Calculated properties

We ran DFT-HSE06 on O interstitial in amorphous In-Ga-Zn-O (In:Ga:Zn = 10:1:1) (at the position where it settles into a peroxide moiety at charge 0, one O bridging In atoms at 2.17 and 2.21 Å, the other bridging In atoms at 2.16 and 2.24 Å) (remark: a learned potential made the glass; not checked against measurements, and a related check on crystals missed; a single hole may be bound too weakly; one site in one model) and found that its transition level ε(1-/2-) measured down from the CBM is 0.81 eV and its transition level ε(1-/2-) measured from the VBM is 1.22 eV.
We ran DFT-r2SCAN on O interstitial in amorphous In-Ga-Zn-O (In:Ga:Zn = 2:1:2) (site hosting a peroxide anion at net defect charge 0, cation–O distances 2.00 Å (Zn) and 2.14 Å (In) for one atom, 1.93 Å (Zn) and 2.27 Å (In) for the other) (remark: a learned potential made the glass; not checked against measurements, and a related check on crystals missed; the RPA puts such levels lower in energy; one site in one model; includes a lasting rearrangement of the glass) and found that its transition level ε(0/2-) measured down from the CBM is 0.25 eV.
When interstitial hydrogen in amorphous indium magnesium oxide (In:Mg = 5:1) (S6 (145-atom structural model)) is calculated with HISS (remark: a learned potential made the glass; not checked against measurements), the Ec − E(+1/-1) between the ground-state sites of the two charge states (q = -1: hydride only) is -1.09 eV and the (+1/-1) charge transition level below the conduction band minimum, between the most stable site of each charge state is -0.75 eV.
We ran HISS on interstitial hydrogen in amorphous indium silicon oxide (In:Si = 14:1) (S3 (152-atom structural model)) (remark: a learned potential made the glass; not checked against measurements) and found that its Ec − E(+1/-1) between the ground-state sites of the two charge states (q = -1: hydride only) is -0.71 eV and its (+1/-1) charge transition level below the conduction band minimum, between the most stable site of each charge state is -0.66 eV.